r²SCAN gives a F_i-Si_C pair in 4H-carborundum (hexagonal C site, spin moment 0 μB in charge state +1 and 1 μB in charge state 0, metastable in charge state +1) (remark: one charge is never the lowest (negative U); from an extrapolated curve; such values missed their lab check) a relaxation energy (charge 0, from the geometry of charge +1) of 2.08 eV.